Calculated properties

Crystal  Symmetry  Case  Functional  Remark  Result
the gas-phase dissociation FeF(CO)3 → FeF(CO)2 + CO  -  -  B2GP-PLYP-D3(BJ)//ωB97X-D3(BJ)  not checked against measurements; a ground state's spin is unsure; spin-contaminated  bond dissociation energy at 0 K 1.06 eV
diamond cubic Si  Fd-3m, cubic  iron on a lattice site (Fe<sub>Si</sub>), q = +1, S = 3/2, approximate Cs symmetry  DD-PBE0 on HSE06 geometries  not fully relaxed; may be spin-contaminated; not a gapped ground state in this method; sensitive to the k-mesh  total iron spin population 2.62 electrons; total silicon spin population 0.38 electrons
amorphous In-Ga-Zn-O (In:Ga:Zn = 5:1:3)  -  O atom (bonded to 3 In and 1 Ga at 1.97 to 2.40 Å), non-defective cell, melt-quench realization 4  r2SCAN with semicore states  such values missed their lab check; a learned potential made the glass  C_Q(¹⁷O) -2.52 MHz
antipolar o-HfO<sub>2</sub> (Pbca) with 12.5% Al cation substitution compensated by 3.12% vacancies on the O sublattice  -  relaxed lattice parameters and positions (zero stress), one Hf<sub>28</sub>Al<sub>4</sub>O<sub>62</sub> SQS, no configurational averaging  GGA-PBEsol  not checked against measurements; a more distorted form of the stress-free polar phase is lower  relative energy with respect to the ferroelectric Pca2_1 phase -2.7 meV per formula unit
the gas-phase reaction Ni(mmp)2 → Ni(mmp) + mmp  -  mmp: 1-methoxy-2-methyl-2-propoxo  a collision-limit estimate on ωB97M(2)//PBE0-D3(BJ)  not checked against measurements  maximum possible log10 k∞ at 200 °C, k∞ in s⁻¹ -23.3; maximum possible log10 k∞ at 300 °C, k∞ in s⁻¹ -15.5; maximum possible log10 k∞ at 400 °C, k∞ in s⁻¹ -10.1
pristine Cu(111)  -  one impact of a neutral 5 eV F atom, θ<sub>i</sub> = 0° from the normal, aim point 0.1 Å off the topmost Cu, impact parameter b = 0.10 Å (top Cu) and 1.36 Å (Cu, 2.1 Å deep), T<sub>slab</sub> = 0 K, depth = 0 at the topmost host atom, positive downward  r2SCAN molecular dynamics  the total energy wasn't well conserved; one trajectory, not a mean  kinetic energy (KE) of the substrate atoms at a simulation time of 54.6 fs 2.12 eV; kinetic energy (KE) of the substrate atoms at a simulation time of 70.7 fs 2.50 eV; kinetic energy (KE) of the substrate atoms at a simulation time of 113.4 fs 1.97 eV
the gas-phase reaction SiHMe(OEt)2 → SiMe(OEt)2 + H  -  -  a collision-limit estimate on ωB97M-V//PBE0-D3(BJ)  not checked against measurements  maximum possible log10 k∞ at 200 °C, k∞ in s⁻¹ -27.8; maximum possible log10 k∞ at 300 °C, k∞ in s⁻¹ -20.0; maximum possible log10 k∞ at 400 °C, k∞ in s⁻¹ -14.5
AlMe2Cl adsorbed on bare α-quartz SiO2(0001), closed by siloxane bridges  -  associative (non-dissociative) adsorption at 0.70 nm⁻²  RPA@PBEsol//r2SCAN+rVV10  not checked against measurements; counts from the monomer, though the vapour can be largely dimers  ΔE<sub>ads</sub> (negative means binding) -0.40 eV
Ti  P6<sub>3</sub>/mmc, hexagonal  under (10-10)[-12-10] shear, all other stress components relaxed  r²SCAN  in r2SCAN the structure is unstable, or nearly so, even before it's strained  G (small strain) 52 GPa
diffusion of the Co self-interstitial along the coincidence interface of Si-terminated CoSi2(111) with N-terminated wurtzite AlN(000-1)  -  matched at 9:13 surface cells, rotated by 13.9°, AlN strained by 0.7% and 0.7%  GGA-PBEsol  the same calculation in r2SCAN missed its lab check; an idealized interface  activation energy for migration along [-101] 1.82 eV; activation energy for migration along [1-21] 1.82 eV; excess migration barrier over bulk for the easiest direction -0.76 eV; migration barrier in the easiest direction minus the bulk's, plus the segregation energy -0.60 eV
gas-phase reaction Al(N(CH3)2)2(acac) → Al(N(CH3)2)2(CH3) + CH3C(O)CHCO  -  acac: acetylacetonate  PBE0-D3(BJ)  not checked against measurements  ΔH<sub>rxn</sub> at 298 K 336.9 kJ mol⁻¹; ΔS<sub>rxn</sub> (298 K, 1 bar) 223 J/(mol K)
bare a-InGaZnO<sub>4</sub> surface  -  C atom (in C6H18N3Ti; bonded to 3 H and N; one of 6 alike) of reacted Ti(NMe2)4 (split into C6H18N3Ti (on O and Zn) and C2H6N (on Ga)), at a coverage of 0.86/nm²  r2SCAN+rVV10  one small patch, and a learned potential made the glass; other products may be lower  minimum C–H bond length 1.09 Å; longest C–H bond length 1.10 Å; C–N bond length 1.48 Å; height above the topmost non-hydrogen atom of the adsorbate-free surface 1.4 Å
asymmetric 81° grain boundary (4 -1 -3)/(2 -1 -15) in D023 Al3Zr  -  -  LAK + Landauer transport  the same calculation in r2SCAN missed its lab check on pure metals' clean boundaries; a form of nearly equal energy has another resistance  specific resistance (resistance × area) 3.24 fΩ m²; mean electron reflectivity seen from the (4 -1 -3) grain 60.2 %; mean electron reflectivity seen from the (2 -1 -15) grain 50.6 %; area-normalised Landauer conductance, G/A 0.1711 ×10¹⁵ S/m²
gas-phase reaction P(OiPr)3 → P(OH)(OiPr)2 + propene  -  -  PBE0-D3(BJ)  not checked against measurements  one-step activation enthalpy at 298 K 229.4 kJ mol⁻¹; single-step entropy of activation, ΔS‡, at 298 K and 1 bar 11 J/(mol K)
MFM capacitor at V = 0 (film: Pca21 Hf<sub>0.5</sub>Zr<sub>0.5</sub>O<sub>2</sub> (001), both electrodes: W (110))  -  8 cation planes thick, ordered alloy, bcc W strained to fit the film, abrupt single-domain model, polarization counted from cubic fluorite, with 1 O added for each outermost cation at its top interface, polarized away from the top interface, at the interface that the polarization points toward  r2SCAN+rVV10  not checked against measurements  areal density of contacts between hafnium in the film and tungsten in the electrode 15.1 per nm²; shortest contact distance between film Hf and electrode W atoms 2.85 Å; mean separation of film Hf and electrode W atoms in contact across the interface 3.31 Å
EtSH adsorbed on hydroxylated monoclinic ZrO2(-111), with 4.5 bridging OH per nm²  -  coverage 0.75 per nm², intact  r2SCAN+rVV10  at best metastable, as a reacted form is lower in r2SCAN+rVV10  length of the shortest adsorbate-to-surface S-Zr bond 2.90 Å; shortest H···O hydrogen-bond distance (adsorbate S-H donor) 2.08 Å; maximum adsorption-induced S–H bond length change 0.013 Å
vacant O site in amorphous In–Ga–Zn oxide (In:Ga:Zn = 2:1:1)  -  171-atom model no. 2, E<sub>F</sub> = E<sub>CBM</sub>, chemical potential from ½O<sub>2</sub>  DD-PBE0  a learned potential made the glass; not checked against measurements; corrected for the glass's own relaxation  minimum formation energy among the sites for charge +2 2.73 eV
reaction intermediate for Si–O bond cleavage by OH⁻ in the SiO<sub>2</sub> cluster model Si(OH)<sub>3</sub>-OSi(OH)<sub>3</sub> in aqueous solution  -  1 further explicit water, etchant at 1 mol/L, associative path; at this point: adduct  B3LYP-D4/C-PCM  -  distance between the central Si and the leaving O 1.764 Å
gaseous InMe(SMe)  -  name: (methanethiolato)(methyl)indium  ωB97M-V without VV10//ωB97X-D3(BJ)  -  molecular dipole moment 1.73 D
gaseous ZrCl3(OMe)⁻  -  doublet, anion of: trichloro(methoxo)zirconium  ωB97X-D3(BJ)  -  zero-point energy 1.201 eV
gas-phase dissociative electron attachment e⁻ + Y(vinyl)Cl2 → Y(vinyl)Cl + Cl⁻  -  -  CCSD(T)//ωB97X-D3(BJ)  not checked against measurements  E<sub>th</sub> (thermochemical, 0 K) 1.84 eV
amorphous HfO2 with 6.7 OH per nm²  -  reaction O-H* + Hf(MeCp)2Me2 → O-Hf(MeCp)Me2* + MeCpH (Hf(MeCp)2Me2 = dimethylbis(methylcyclopentadienyl)hafnium) at a full inhibitor layer of bis(dimethylamino)dimethylsilane (bound by SiMe2(NMe2)2 + H* → SiC4H12N* + C2H7N; 1.7 per nm²), 1.19 nm² cell, gas at 10 Pa  transition-state theory on ωB97M-V//r2SCAN+rVV10  not checked against measurements; a higher saddle may lie on the way; a surface atom is drawn up, over an unknown barrier; an unconfirmed saddle; crowded by its periodic images; one patch of a glass that a learned potential made; with estimated vibrations  log10 of the net rate per site in s⁻¹ at 150 °C, for this reaction in the absence of competing ones -33.5; log10 of the net rate per site in s⁻¹ at 250 °C, for this reaction in the absence of competing ones -27.6; log10 of the net rate per site in s⁻¹ at 350 °C, for this reaction in the absence of competing ones -23.6
AlN in the flat-layer P6_3/mmc-type hexagonal structure (planarity imposed), with Mg on 25% and Ta on 12.5% of cation sites  -  ε<sub>xx</sub> = ε<sub>yy</sub> = -2% referred to the wurtzite phase's (0001) plane, one SQS realization, Al<sub>30</sub>Mg<sub>12</sub>Ta<sub>6</sub>N<sub>48</sub>  HSE06 on r2SCAN+rVV10 geometries  not checked against measurements  energy difference from the wurtzite film, E − E<sub>film</sub>(wurtzite) 373.6 meV per formula unit
In<sub>4</sub>PbSr<sub>3</sub>  Cmcm, orthorhombic  crystal structure from r²SCAN, cell edges a, b, c in order of increasing length  PBEsol + Boltzmann transport with a constant mean free path  the same calculation in r2SCAN missed its lab check; the mean Hall coefficient's sign depends on the scattering that is assumed; so anisotropic that a polycrystal's value can lie far from the mean  low-field Hall coefficient R<sub>0</sub> for H ∥ a at T = 295 K -42.6 ×10⁻¹⁰ m³/C; normal Hall coefficient at 295 K (low field along b, negative for n-type conduction) 8.04 ×10⁻¹⁰ m³/C; 295 K low-field ordinary Hall coefficient (B along c, electrons negative, holes positive) 20.8 ×10⁻¹⁰ m³/C; ordinary Hall coefficient R<sub>0</sub> in the weak-field limit at 295 K, averaged over directions (negative for electron-like carriers) -4.57 ×10⁻¹⁰ m³/C